InGaGe₂O₇ in No. 74 by DFT-r2SCAN -> highest zone-centre vibration of the computed cell 885.3 cm⁻¹
SrGaAlTe₂S₂ in No. 30 by PET-MAD-S 1.6 (machine-learned potential) -> highest zone-centre vibration of the computed cell 447.1 cm⁻¹, energy of mixing from SrGaAlTe4 and SrGaAlS4 in the P4/nbm structure 53.40 meV/atom
W2Mo2Te7Se in Pm by r²SCAN+rVV10 -> highest zone-centre vibration of the computed cell 306.2 cm⁻¹, energy of mixing from WMoSe4 and WMoTe4 in the P-6m2 structure 13.60 meV/atom
MnZn₃N in No. 123 by PET-OMat-S (machine-learned potential) -> highest zone-centre vibration of the computed cell 628.7 cm⁻¹
CaPbF₄ in No. 123 by PBEsol0 -> highest zone-centre vibration of the computed cell 378.2 cm⁻¹, energy of mixing from CaF2 and PbF2 in the Fm-3m structure 19.95 meV/atom
ScSe₂ in No. 12 by PET-OMat-S (machine-learned potential) -> highest zone-centre vibration of the computed cell 250.9 cm⁻¹
ordered In₀.₇₅Ga₀.₂₅As in No. 38 by DFT-r2SCAN -> highest zone-centre vibration of the computed cell 246.8 cm⁻¹, energy of mixing from InAs and GaAs in the P42/mnm structure 18.15 meV/atom
KRbCdSnCl6 in R3 by DFT-HSE06 -> highest zone-centre vibration of the computed cell 255.1 cm⁻¹
Sr₄PbTeSe₄ in No. 87 by DFT-PBEsol -> highest zone-centre vibration of the computed cell 150.8 cm⁻¹, energy of mixing from Sr4PbSe5 and Sr4PbTe5 in the I4/m structure 7.907 meV/atom, hole mass (harmonic mean over directions) 0.212 m_e
Mg2Hg2SeS3 in Pm by DFT-r2SCAN -> highest zone-centre vibration of the computed cell 347.1 cm⁻¹, energy of mixing from MgHgSe2 and MgHgS2 in the Pmn21 structure 14.73 meV/atom
BeS (beryllium sulfide) in No. 166 by r²SCAN+D3(BJ) -> highest zone-centre vibration of the computed cell 690.2 cm⁻¹
ZrTeSeCl₂ in No. 8 by r²SCAN+D3(BJ) -> highest zone-centre vibration of the computed cell 289.4 cm⁻¹, energy of mixing from ZrSe2Cl2 and ZrTe2Cl2 in the C2/m structure -3.309 meV/atom
ZrIr₂Fe in No. 123 by PET-OMat-S (machine-learned potential) -> highest zone-centre vibration of the computed cell 237.9 cm⁻¹
LaRhSi₃ in No. 42 by MACE-MPA-0 (machine-learned potential) -> highest zone-centre vibration of the computed cell 376.8 cm⁻¹
ordered In₀.₂₅Al₀.₇₅As₀.₂₅P₀.₂₅Sb₀.₅ in No. 8 by DFT-HSE06 -> highest zone-centre vibration of the computed cell 381.5 cm⁻¹, energy of mixing from InAl3As2Sb2 and InAl3P2Sb2 in the Cm structure 6.386 meV/atom
SnSe (tin selenide) in No. 87 by DFT-r2SCAN -> highest zone-centre vibration of the computed cell 204.5 cm⁻¹
ordered FrCs₀.₅Rb₀.₅PtH₂ in No. 38 by PET-MAD-S 1.6 (machine-learned potential) -> highest zone-centre vibration of the computed cell 2043 cm⁻¹, energy of mixing from Fr3CsPt2H4 and CsRb3Pt2H4 in the Amm2 structure 7.881 meV/atom
ordered Ge₀.₅Si₂.₅C in No. 82 by DFT-HSE06 -> highest zone-centre vibration of the computed cell 728.2 cm⁻¹, energy of mixing from Ge3Si5 and C3Si5 in the I-42m structure 53.79 meV/atom
KCuCdS₂ in No. 67 by DFT-HSE06 -> highest zone-centre vibration of the computed cell 397.8 cm⁻¹
TaAg in No. 12 by PET-OMat-S (machine-learned potential) -> highest zone-centre vibration of the computed cell 173.3 cm⁻¹
ordered K₀.₂₅Na₀.₇₅CN in No. 6 by DFT-PBEsol -> highest zone-centre vibration of the computed cell 2114 cm⁻¹, energy of mixing from KCN and NaCN in the Pnma structure 3.388 meV/atom
Ti₄S₃O₃ in No. 5 by SevenNet-l3i5 (machine-learned potential) -> highest zone-centre vibration of the computed cell 479.0 cm⁻¹
La2Cu in Pnnm by MACE-MPA-0 (machine-learned potential) -> highest zone-centre vibration of the computed cell 130.9 cm⁻¹
CrSe₂ (chromium diselenide) in No. 63 by rVV10 -> highest zone-centre vibration of the computed cell 377.5 cm⁻¹
Ba8SbP3 in Amm2 by DFT-r2SCAN -> highest zone-centre vibration of the computed cell 198.8 cm⁻¹
ordered Zr₀.₅Ti₀.₅PdSi in No. 115 by PET-OMat-S (machine-learned potential) -> highest zone-centre vibration of the computed cell 323.2 cm⁻¹
Al2Te3Se2 in Cm by DFT (LDA) -> highest zone-centre vibration of the computed cell 362.2 cm⁻¹, energy of mixing from Al2Se5 and Al2Te5 in the I4/m structure 61.53 meV/atom
ordered AgAuSe₀.₂₅S₀.₇₅ in No. 8 by DFT-r2SCAN -> highest zone-centre vibration of the computed cell 318.4 cm⁻¹
AgGaSe₂ (silver gallium selenide) in No. 5 by SevenNet-0 (machine-learned potential) -> highest zone-centre vibration of the computed cell 223.3 cm⁻¹
AlNi in Cmmm by SevenNet-0 (machine-learned potential) -> highest zone-centre vibration of the computed cell 375.9 cm⁻¹
ordered AgAl₀.₅Ga₀.₅S₁.₅Te₀.₅ in No. 1 by DFT-r2SCAN -> highest zone-centre vibration of the computed cell 423.3 cm⁻¹, energy of mixing from Ag2Al2S3Te and Ag2Ga2S3Te in the C2 structure 0.899 meV/atom
SnHfSi₂O₇ in No. 5 by r²SCAN+D3(BJ)-ATM -> highest zone-centre vibration of the computed cell 1028 cm⁻¹